DFT results

lithium hydroselenide (space group Cc, no. 9), S substitutional on Se, 1 in 24
functional: HSE06
calculated largest spacing between adjacent energy levels near the Fermi level: 3.858 eV
calculated HOMO-LUMO gap: 3.858 eV

ordered PtS0.5Se1.5, 2D sheet
functional: HISS+SOC
calculated largest spacing between adjacent energy levels near the Fermi level: 2.172 eV
calculated HOMO-LUMO gap: 2.172 eV

InGaAl5P7 (space group R3m, no. 160), neutral Al vacancy defect (site 2 of 5), 42-atom cell
functional: r2SCAN+D3(BJ)-ATM
remark: doubtful
calculated largest spacing between adjacent energy levels near the Fermi level: 0.885 eV

potassium iododichloride (space group P6_3/mmc, no. 194)
functional: HSE06
calculated largest spacing between adjacent energy levels near the Fermi level: 3.197 eV
calculated HOMO-LUMO gap: 3.197 eV

LiH3NI (space group P2_1, no. 4)
functional: r2SCANh
calculated largest spacing between adjacent energy levels near the Fermi level: 5.321 eV
calculated HOMO-LUMO gap: 5.321 eV

W3MoS5Te3 (space group Cm), neutral W-on-Te antisite (site 3 of 3), 24-atom cell
functional: HSE06+D3(BJ)
remark: doubtful: the moment doesn't fit the electron count, so bands are partly filled on this k-mesh
calculated largest spacing between adjacent energy levels near the Fermi level: 0.301 eV
calculated HOMO-LUMO gap: 0.000 eV
M_tot per cell: 1.5 μ_B
largest on-site spin moment: 0.782 μ_B

ZnIn3AsTe4 (space group P1, no. 1), Ga substitutional on Zn, 1 in 4
functional: HSE06
calculated largest spacing between adjacent energy levels near the Fermi level: 1.245 eV
calculated HOMO-LUMO gap: 0.000 eV

Ag2ZnCl4 (space group I-4, no. 82), neutral Cl vacancy defect, 35-atom cell
functional: SOGGA11
calculated largest spacing between adjacent energy levels near the Fermi level: 2.517 eV
calculated HOMO-LUMO gap: 0.134 eV

2H delafossite silver aluminium oxide, In substitutional on Ag, 12.5% In
functional: HSE06
calculated largest spacing between adjacent energy levels near the Fermi level: 0.525 eV
calculated HOMO-LUMO gap: 0.503 eV
experiment: undoped AgAlO2 (orthorhombic β, Pna21): band gap = 2.95 eV

InGa5P4As2 (space group Cm, no. 8), neutral As-on-P antisite (site 3 of 4), 36-atom cell
functional: PBEsol
calculated largest spacing between adjacent energy levels near the Fermi level: 0.842 eV
calculated HOMO-LUMO gap: 0.842 eV

Cd4Zn3S4Se3 (space group R3m, no. 160), Br substitutional on S (site 3 of 4), 1 in 12
functional: HSE06
calculated largest spacing between adjacent energy levels near the Fermi level: 1.373 eV
calculated HOMO-LUMO gap: 0.000 eV

Se (space group P212121), neutral Li interstitial, 32-atom cell
functional: PBEsol
remark: doubtful
calculated largest spacing between adjacent energy levels near the Fermi level: 0.370 eV
experiment: undoped Se (gray, helical chains, P3121): band gap = 1.84 eV

Ga3AlBAs5 (space group Imm2, no. 44)
functional: TASK
calculated largest spacing between adjacent energy levels near the Fermi level: 1.178 eV
calculated HOMO-LUMO gap: 1.178 eV

ordered Mg0.25Cd0.5Hg0.25Te (space group P3m1, no. 156), neutral Mg vacancy defect, 32-atom cell
functional: sX-LDA
remark: doubtful: the moment doesn't fit the electron count, so bands are partly filled on this k-mesh
calculated largest spacing between adjacent energy levels near the Fermi level: 0.806 eV
calculated HOMO-LUMO gap: 0.000 eV
M_tot per cell: 1 μ_B
largest on-site spin moment: 0.254 μ_B

ScSbO4 (space group C2/c, no. 15)
functional: mTASK
calculated largest spacing between adjacent energy levels near the Fermi level: 4.210 eV
calculated HOMO-LUMO gap: 4.210 eV

barium orthothiosilicate (space group P2_1/m, no. 11)
functional: r2SCANh
calculated largest spacing between adjacent energy levels near the Fermi level: 4.180 eV
calculated HOMO-LUMO gap: 4.180 eV